Formula & Symmetry & Case & Theory & Remark & Lowest zone-center optical phonon frequency (negative if imaginary) [cm-1] \\
\hline
YZnSb & P63/mmc & - & PET-OMAD-S (machine-learned potential) & - & 47.09 \\
HfPd2Cu & P4/mmm & - & PET-MAD-S 1.6 (machine-learned potential) & - & 105.4 \\
C15 ZrCo$_{2}$ & Fd$\bar{3}$m & +1% biaxial strain in the (001) plane & MACE-MPA-0 (machine-learned potential) & - & 102.4 \\
rhombohedral LaHI$_{2}$ & R3m & - & rVV10 & - & 69.78 \\
rhombohedral InGa$_{2}$Al$_{3}$Sb$_{6}$ & R3 & - & PET-MAD-S 1.6+D3(BJ) (machine-learned potential) & - & 44.36 \\
LaSnO2Br & I4mm & - & PBEsol & - & 90.13 \\
monoclinic La$_{4}$BiSbSe$_{2}$ & P2/m & - & PBEsol & - & 58.73 \\
hexagonal SrPtPb & P6$_{3}$/mmc & - & MACE-MPA-0 (machine-learned potential) & - & 28.86 \\
hexagonal Nb$_{2}$RuCu$_{3}$ & P6$_{3}$/mmc & - & r²SCAN & - & 79.08 \\
C5H5BrClN & Pca21 & at 2 GPa & PET-OMat-S+D3(BJ) (machine-learned potential) & doubtful: it relaxed to a cell whose proportions differ from the given one's by over 8% & -28.70 \\
tetragonal LaAuGa$_{2}$Al$_{4}$ & P4/mmm & - & r²SCAN & - & 65.98 \\
Pt2NiAgAl8 & P2/m & - & EAM (force field) & - & 66.50 \\